Simulation summary

r2SCAN meta-GGA predicts that an O atom (bonded to 2 In and 2 Zn; 4.00 Å from the defect) at an O vacancy holding one H (charge -1; as H on metal; the missing O was bonded to 2 In, 1 Ga and 1 Zn; nearest metals In at 1.9 Å, Ga at 1.9 Å, Zn at 2.0 Å, In at 2.7 Å and Ga at 3.6 Å) in a-InGaZnO4 cooled at a rate of 270 × 10¹² K/s (remark: such values missed their lab check; a learned potential made the glass; it may ionize in a larger cell; metals trap two of the electrons, and in HSE06 such forms are almost never as stable as charge +1) has a nuclear quadrupole coupling constant C_Q of ¹⁷O of -3.48 MHz and a quadrupolar asymmetry of 0.47.
RPBE on PBEsol geometries predicts that Co on W's site at the 1/2⟨111⟩ 71° mixed dislocation in W (Im-3m, no. 229) (dislocation with b = 1/2⟨111⟩ lying along ⟨111⟩ in the (110) slip plane, defect–image distance 8.2 Å along the line) (remark: the same calculation in r2SCAN missed its lab check) has a defect–dislocation binding energy, positive for attraction of 1.34 eV.
harmonic transition-state theory on RPBE//rev-vdW-DF2 gives the reaction CH3N* → CH2N* + H* on N/Ti-terminated TiN(100) a log10 kf(200 °C) in s⁻¹ of 0.0, a log10 kf(300 °C) in s⁻¹ of 2.2, a log10 kf(400 °C) in s⁻¹ of 3.7 and a log10 of the reverse rate constant in s⁻¹ at 300 °C, per site at unit coverages of 8.9.
transition-state theory on r2SCAN+rVV10 predicts that the reaction HfCp(NMe2)3 → Hf(C5H5)(NMe2)2* + NMe2* (HfCp(NMe2)3 = (cyclopentadienyl)tris(dimethylamido)hafnium) at a full inhibitor layer of butanal (bound by butanal → C4H7O* + ½ H2; 3.8 per nm²), less one molecule per cell, on clean (0001) surface of ruthenium (1.57 nm² supercell, gas pressure 10 Pa) (remark: not checked against measurements; from a constrained structure, not a true saddle; the inhibitors move aside, over an unknown barrier; the top may be a constrained point on the way into the layer; with estimated vibrations) has a log10 of the prefactor of the reaction from the adsorbed state in s⁻¹ at 250 °C of 8.4 and a log10 of the first-order rate constant for reaction of the adsorbed species, in s⁻¹, at 250 °C of -1.8.